Calculated properties

tetragonal NbPd5Cu2 in I4/mmm by DFT (r2SCAN) → states at the Fermi level per eV per atom of its element (Nb 4d) 0.59, states at the Fermi level per eV per atom of its element (Pd 4d) 0.14, states at the Fermi level per eV per atom of its element (Cu 3d) 0.13
tetragonal La2TiCuAs2O2 in P-4m2 by DFT (r2SCAN) → states at the Fermi level per eV per atom of its element (La 5d) 0.099, states at the Fermi level per eV per atom of its element (La 4f) 0.024, states at the Fermi level per eV per atom of its element (Ti 3d) 1.20, states at the Fermi level per eV per atom of its element (Cu 3d) 0.052, states at the Fermi level per eV per atom of its element (As 4s) 0.003, states at the Fermi level per eV per atom of its element (As 4p) 0.064
tetragonal Ba2Pt4SnSb3 in P-4m2 by DFT (r2SCAN) → states at the Fermi level per eV per atom of its element (Ba 5d) 0.47, states at the Fermi level per eV per atom of its element (Pt 5d) 0.35, states at the Fermi level per eV per atom of its element (Sn 5s) 0.092, states at the Fermi level per eV per atom of its element (Sn 5p) 0.36, states at the Fermi level per eV per atom of its element (Sb 5s) 0.049, states at the Fermi level per eV per atom of its element (Sb 5p) 0.48
orthorhombic BaMgPd in Cmcm by r2SCAN+rVV10 → states at the Fermi level per eV per atom of its element (Ba 5d) 0.95, states at the Fermi level per eV per atom of its element (Pd 4d) 0.10